DFT results

B3LYP-D4/C-PCM run on the third intermediate in the aqueous cleavage of the Zr-O bond of Zr(OH)F2-OZr(OH)3 (a cluster model of ZrO2) by H3PO4, 3 further explicit waters, etchant at 1 mol/L, a path on which the metal first binds the new group; at this point: with the bond whole and a new group other than water on the metal finished: Zr-O distance (bond to the leaving group) = 2.158 Å